bare a-HfO2, bis(ethylcyclopentadienyl)ruthenium adsorbed on a full inhibitor layer of aniline (bound by aniline → C6H6N* + H*; 1.7 per nm²), 1.19 nm² surface unit cell / transition-state theory on r²SCAN+rVV10 (remark: not checked against measurements; crowded by its periodic images; one patch of a glass that a learned potential made; with estimated vibrations) / Arrhenius parameter Ea of molecular desorption at 250 °C 0.92 eV / log10 of the prefactor of molecular desorption in s⁻¹ at 250 °C 18.2 / log10 of the rate constant for non-dissociative desorption in s⁻¹ at 150 °C 7.3 / log10 of the rate constant for non-dissociative desorption in s⁻¹ at 250 °C 9.4 / log10 of the rate constant for non-dissociative desorption in s⁻¹ at 350 °C 10.8